(11-23) grain boundary in Ru with S in hole 1 and S in hole 2 and its roomy atom taken out and its tight atom taken out by r²SCAN → excess volume 1.64 angstrom, area-specific resistance 1.061 fΩ m²
(10-11) boundary between two Ru grains by r²SCAN → excess volume 0.0591 angstrom, area-specific resistance 0.286 fΩ m²
Σ17(410) GB in W with B occupying interstitial position 1 by r²SCAN → excess volume 0.355 angstrom, area-specific resistance 0.981 fΩ m²
Σ17(410) grain boundary in Cu with C in hole 1 and O in hole 3 and C for its roomy atom by r²SCAN → excess volume 1.17 angstrom, area-specific resistance 1.002 fΩ m²
(100) twist grain boundary (Σ5) of Cu decorated with O in interstitial void no. 1 by r²SCAN → excess volume 0.503 angstrom, area-specific resistance 0.481 fΩ m²
(21-30) grain boundary in Ru with O substituted at the large-volume site by r²SCAN → excess volume 0.863 angstrom, area-specific resistance 0.697 fΩ m²
Ru (11-24) GB + 2 C (interstitial, sites 1 and 3) by r²SCAN → excess volume 0.601 angstrom, area-specific resistance 0.708 fΩ m²
Σ11(113) iridium grain boundary containing an interstitial phosphorus impurity at site 1 by r²SCAN → excess volume 0.993 angstrom, area-specific resistance 0.659 fΩ m²